The (1 1 1̄) face of Ca₃HfSi₂O₉ [P2₁/c] was studied in r2SCAN meta-GGA (remark: perhaps lowered by a distortion), where its surface energy equals 1.2 J m⁻².
The (101̄7) face of K₄MgBi₂ [R3̄m] was studied in r2SCAN meta-GGA, where its surface energy equals 0.2 J m⁻².